DFT results

## Si [Fd-3m], ordered substitutional alloy with O occupying 1/16 of the Si sites, neutral Imm2-Si15O under uniaxial tensile stress along [111]
r2SCAN meta-GGA results
remark: the cell distorts with no load, and only one orientation of that was followed
lateral strain normal to both the tensile axis and [01-1] at 1% elongation: -0.2 %
lateral strain normal to both the tensile axis and [01-1] at 2.5% elongation: -0.4 %
lateral strain normal to both the tensile axis and [01-1] at 5% elongation: -0.8 %
lateral strain normal to both the tensile axis and [01-1] at 7.5% elongation: -1.1 %
lateral strain normal to both the tensile axis and [01-1] at 10% elongation: -1.3 %
lateral strain normal to both the tensile axis and [01-1] at 12.5% elongation: -1.5 %

## AlN [P63mc], WZ, [2-1-10] compression, other σij = 0
r2SCAN meta-GGA results
lateral strain normal to both the load axis and [0001] at 12% axial compression: 3.0 %
lateral strain normal to both the load axis and [0001] at 14% axial compression: 3.5 %

## Ge [Fd-3m], constant hydrostatic P = −2 GPa, tension ∥ [111], other σij relaxed, σ and ε referenced to the state under P alone
r2SCAN meta-GGA results
transverse strain along [1-10] at 15% tensile strain: -0.8 %
transverse strain along [1-10] at 16% tensile strain: -0.8 %
transverse strain along [1-10] at 17.5% tensile strain: -0.8 %
transverse strain along [1-10] at 20% tensile strain: -0.7 %

## GaAs [F-43m], ordered substitutional alloy with C occupying 1/8 of the As sites, F-43m Ga8As7C cell, zero net charge, [111] tensile loading, transverse and shear stresses relaxed
r2SCAN meta-GGA results
lateral strain normal to both the tensile axis and [1-10] at 13.1% elongation: -1.9 %
lateral strain normal to both the tensile axis and [1-10] at 13.8% elongation: -1.9 %
lateral strain normal to both the tensile axis and [1-10] at 14.4% elongation: -1.9 %
lateral strain normal to both the tensile axis and [1-10] at 15% elongation: -1.9 %

## InP [F-43m], in tension along [221], other stresses relaxed
r2SCAN meta-GGA results
lateral strain normal to both the tensile axis and [1-10] at 15% elongation: -6.9 %
lateral strain normal to both the tensile axis and [1-10] at 17.5% elongation: -8.3 %
lateral strain normal to both the tensile axis and [1-10] at 20% elongation: -9.6 %
lateral strain normal to both the tensile axis and [1-10] at 22.5% elongation: -10.8 %

## TiN [Fm-3m], [111] tensile test at a constant confining pressure of 8 GPa, other stresses relaxed, stress and strain measured from the hydrostatically compressed state
r2SCAN meta-GGA results
transverse strain along [1-10] at 15% tensile strain: -2.9 %
transverse strain along [1-10] at 17.5% tensile strain: -3.3 %

## TaN [P-6m2], WC-type, uniaxial tension along [0001], other stress components relaxed
r2SCAN meta-GGA results
transverse strain along [2-1-10] at 15% tensile strain: -1.6 %

## Ta [Im-3m], in compression along [100], other stresses relaxed
r2SCAN meta-GGA results
lateral strain in the [010] direction at 6.2% axial compression: 2.9 %
lateral strain in the [010] direction at 6.5% axial compression: 3.0 %
lateral strain in the [010] direction at 7% axial compression: 3.4 %
lateral strain in the [010] direction at 8% axial compression: 3.9 %
lateral strain in the [010] direction at 10% axial compression: 5.1 %

## W [Im-3m], [111] tensile test at a constant confining pressure of 8 GPa, other stresses relaxed, stress and strain measured from the hydrostatically compressed state
r2SCAN meta-GGA results
transverse strain along [1-10] at 15% tensile strain: -4.0 %
transverse strain along [1-10] at 17.5% tensile strain: -4.5 %
transverse strain along [1-10] at 20% tensile strain: -5.0 %
transverse strain along [1-10] at 22.5% tensile strain: -5.5 %
transverse strain along [1-10] at 25% tensile strain: -6.0 %
transverse strain along [1-10] at 27.5% tensile strain: -6.6 %